Calculated properties

We ran LC-ωPBE-D3(BJ)/SMD//B3LYP-D4 on the aqueous cleavage of the Si-H bond of Si(OH)-H on an edge of a ten-atom cage cut from silicon and capped with H, as on a (100) face (a cluster model of silicon) by water (helped by NH3) (3 further explicit waters, etchant at 1 mol/L, associative path) (remark: this method missed its lab check) and found that its Gibbs free energy of the reactant complex relative to the separated reactants at 25 °C is 14.1 kJ mol⁻¹, its G_rel of the Si–O bond-forming, H-transfer transition state TS1 (25 °C, zero at separated reactants) is 50.1 kJ mol⁻¹, its ΔG(INT1, adduct) at 25 °C relative to separated reactants is 47.2 kJ mol⁻¹, its G_rel of intermediate 2 after bond scission and attachment of a new group to the center (25 °C, reference: separated reactants) is 56.1 kJ mol⁻¹, its Gibbs free energy change at 25 °C from the isolated reactants to the third transition state (transfer of hydrogen) is 56.9 kJ mol⁻¹ and its free energy of the product complex with respect to the isolated reactants at 25 °C is -62.7 kJ mol⁻¹.
We ran HSE06 hybrid DFT on the point defect Ca_Al in tetragonal GaAlSb2 (#115) (ordered structure, atoms exchanged with the bulk elements) (remark: not checked against measurements) and found that its defect formation energy at mid-gap is 0.64 eV, its defect charge state q (E_F at midgap) is -1 e, its defect formation energy at the valence band maximum (q = 0) is 1.01 eV and its defect formation energy at the valence band maximum (q = -1) is 1.18 eV.
When the (Vac_O + N_O) complex in c-diindium trioxide (total magnetic moment 0 μB for q = +3 and 1 μB for q = +2, metastable configuration at q = +2) is calculated with HISS (remark: one charge is never the lowest (negative U); the pair isn't bound at some charges), the mass-weighted displacement ΔQ between charge states +3 and +2 is 2.72 amu^½ Å and the maximum atomic displacement between charge states +3 and +2 is 0.14 Å.
When S migration by the interstitial mechanism in IrO2 (P42/mnm) (at rest S takes a site of O and pushes that atom out, in the fastest direction, along [001]) is calculated with PBEsol + harmonic transition-state theory on rescaled r2SCAN geometries and vibrations (remark: not checked against measurements; most of the impurity would be trapped at vacancies, so a measured diffusivity would be lower), the log₁₀ D (D in m²/s) at 100 °C is -21.9, the log₁₀ D (D in m²/s) at 400 °C is -14.9, the log₁₀ D (D in m²/s) at 800 °C is -11.7, the activation energy for diffusion from the Arrhenius slope at 400 °C is 1.16 eV and the log₁₀[D₀/(m² s⁻¹)] at 400 °C is -6.2.
When an O atom (bonded to 1 In and 2 Ga; 3.49 Å from the defect) at an O vacancy (charge +2; the missing O was bonded to 3 Ga; nearest metals Ga at 1.9 Å, Ga at 2.1 Å, Ga at 2.4 Å, Ga at 3.3 Å and Ga at 3.3 Å) in amorphous 1:3:2 indium-gallium-zinc oxide is calculated with LAK on r2SCAN geometries (remark: such values missed their lab check; a learned potential made the glass; includes a lasting rearrangement of the glass), the C_Q (e²qQ/h) of ¹⁷O is 3.55 MHz.
When gaseous CuCl(CNMe) (name: chloro(methyl isocyanide)copper) is calculated with G0W0@ωB97X-D3(BJ)//ωB97X-D3(BJ) (remark: not checked against measurements), the ionisation energy of occupied level 7, counted from the highest, degenerate levels grouped is 15.7 eV, the ionisation energy of occupied level 8, counted from the highest, degenerate levels grouped is 17.7 eV, the ionisation energy of occupied level 9, counted from the highest, degenerate levels grouped is 19.8 eV, the ionisation energy of occupied level 10, counted from the highest, degenerate levels grouped is 22.4 eV, the ionisation energy of occupied level 11, counted from the highest, degenerate levels grouped is 26.3 eV and the ionisation energy of occupied level 12, counted from the highest, degenerate levels grouped is 31.4 eV.
When Sn migration by the vacancy mechanism in rock-salt ZrN (Fm-3m) (path: the lowest for long-range travel, on Zr's site, paired with a vacancy of Zr) is calculated with GGA-PBEsol (remark: a rival form or path lies close; not checked against measurements), the lowest principal value of the elastic dipole difference, saddle point minus orientation-averaged ground state (positive = expansive) is 9.4 eV, the intermediate principal component of the activation elastic dipole, saddle point minus orientation-averaged ground state (positive if it expands the crystal) is 13.0 eV and the ΔP_max, largest principal elastic dipole of the transition state after subtracting the orientation-averaged ground-state dipole (positive for dilatation of the crystal) is 29.0 eV.
When the etch step (*NH)(*O)Si(OH)2 + H2O(g) → (*NH)Si(OH)3 + *OH (H2O breaking the Si-O back bond; once the site has reacted with 1 H2O) on non-crystalline Si2N2O with functional groups at areal densities of 1.7 nm⁻² (NH2), 3.4 nm⁻² (OH) and 3.4 nm⁻² (NH) (reacting Si initially has nearest neighbors O at 1.62, 1.63 and 1.66 Å and N at 1.71 Å and loses its bond to the one at 1.66 Å, 1.18 nm² cell) is calculated with rev-vdW-DF2//r2SCAN+rVV10 (remark: r2SCAN+rVV10 missed its lab check on barriers; its edge-sharing tetrahedra may be unusually reactive; one patch of a glass that a learned potential made; one site of one small amorphous model; the surface is metastable, as it has a lower form), the activation energy E_a with respect to the adsorbed reactant state is 2.00 eV, the E_TS (relative to separated reactants) is 1.28 eV, the reverse activation barrier is 1.11 eV and the overall reaction barrier, taken as the greatest climb from any state to one after it is 2.00 eV.